Calculated properties

We ran PET-OMat-S (machine-learned potential) on zinc-blende InSb in F-43m (-2% uniaxial strain along [001]) and found that its lowest zone-centre optic mode frequency (negative when imaginary) is 160.6 cm⁻¹.
We ran DFT (PBE) on ZnF2 in Fm-3m and found that its lowest zone-centre optic mode frequency (negative when imaginary) is 171.1 cm⁻¹ and its ⟨ε_∞⟩ is 2.801.
When Pb3GeS4 in P4/mmm is calculated with SevenNet-0 (machine-learned potential), the lowest zone-centre optic mode frequency (negative when imaginary) is -184.3 cm⁻¹.
We ran PET-OMat-S (machine-learned potential) on ordered Cd0.5Zn0.5Te in R3m (-3.6% (0001) biaxial strain, out-of-plane dimension fixed) and found that its lowest zone-centre optic mode frequency (negative when imaginary) is 29.52 cm⁻¹.
We ran PET-MAD-S 1.6 (machine-learned potential) on SiGe in Pmm2 (+1.5% biaxial strain in the (001) plane) and found that its lowest zone-centre optic mode frequency (negative when imaginary) is 74.06 cm⁻¹.
We ran DFT (PBE) on ZrVSi2 in Cmmm and found that its lowest zone-centre optic mode frequency (negative when imaginary) is 53.37 cm⁻¹.
When ScPb2TaO6 in Amm2 (-1% uniaxial strain along [001]) is calculated with MACE-MPA-0 (machine-learned potential), the lowest zone-centre optic mode frequency (negative when imaginary) is 36.64 cm⁻¹.
When Zn2Si in Fd-3m is calculated with PET-MAD-S 1.6 (machine-learned potential), the lowest zone-centre optic mode frequency (negative when imaginary) is -121.1 cm⁻¹.
When CuInS2 in Pmn21 is calculated with PET-MAD-S 1.6 (machine-learned potential), the lowest zone-centre optic mode frequency (negative when imaginary) is 50.70 cm⁻¹.
We ran DFT (PBEsol) on In2Al3P5 in Imm2 (-1% biaxial strain in the (100) plane) and found that its lowest zone-centre optic mode frequency (negative when imaginary) is 59.94 cm⁻¹.
We ran PET-OMat-S (machine-learned potential) on Pd3Zn3SnGe in Pm and found that its lowest zone-centre optic mode frequency (negative when imaginary) is 45.80 cm⁻¹.
When In2NiF4 in I4/mmm is calculated with PET-OMat-S (machine-learned potential) (remark: not the ground state), the lowest zone-centre optic mode frequency (negative when imaginary) is -58.27 cm⁻¹.
We ran PET-OMAD-S (machine-learned potential) on In6P3As2Sb in P-4m2 and found that its lowest zone-centre optic mode frequency (negative when imaginary) is 34.59 cm⁻¹.
We ran Stillinger-Weber (force field) on HgZnS2 in R3m (at 2 GPa) and found that its lowest zone-centre optic mode frequency (negative when imaginary) is 81.04 cm⁻¹.
When Pt7Ge2Si2 in P3m1 is calculated with SevenNet-l3i5 (machine-learned potential), the lowest zone-centre optic mode frequency (negative when imaginary) is -48.63 cm⁻¹.
We ran DFT-LDA on AlBAs2 in R3m and found that its lowest zone-centre optic mode frequency (negative when imaginary) is 89.36 cm⁻¹.